Calculated properties

r2SCAN+rVV10 run on YCBr [C2/m] finished: bulk modulus B = 34 GPa
r2SCAN run on CdSc2S4 [Fd-3m] finished: bulk modulus B = 77 GPa
r2SCAN run on W4V3Ta [Pmmm] finished: bulk modulus B = 256 GPa
r2SCAN run on WNa3KO5 [C2/m] finished: bulk modulus B = 55 GPa